Simulation summary

With HSE06, we obtain for IrCu2Al4 (space group Cmmm) (at 4.5 GPa) a calculated band gap E_g of 0.00 eV.
Calculations on AlNi2Mg2 (space group Immm) ([001], [100] shear strain component = +4.5%) with PBEsol+DMFT yield a calculated band gap E_g of 0.00 eV.
With HISS, we obtain for C4H6N6O3 (space group C2/c) ((001) in-plane biaxial strain of +2.4%) a calculated band gap E_g of 4.13 eV.
Calculations on TaZr5 (space group P-62m) (at the lattice parameters of Ti5Ta) with HSE06 yield a calculated band gap E_g of 0.00 eV.
With HSE06, we obtain for Ag2CuIn2 (space group I4mm) a calculated band gap E_g of 0.00 eV.
Calculations on Ba2Cs2PAs (space group P4mm) with HSE06 yield a calculated band gap E_g of 1.47 eV.
Calculations on TaNbNi (space group P4/nmm) (on the lattice of TaNbPd) with LAK yield a calculated band gap E_g of 0.00 eV.
With WC, we obtain for Hf3TiBi2As2 (space group P-6m2) a calculated band gap E_g of 0.00 eV.